Computed values

r²SCAN run on Zn3YCs2F12 (R-3m) finished: Bader volume averaged over Cs sites = 38.7 Å3, Bader volume averaged over Y sites = 12.4 Å3, Bader volume averaged over Zn sites = 7.8 Å3, Bader volume averaged over F sites = 15.3 Å3
r²SCAN run on Pd8Ga2S (C2/m) finished: formation energy = -0.4 eV per atom